First-principles data

r2SCAN run on Cu2NiMn3O8 (P4332) finished: bulk modulus B = 180 GPa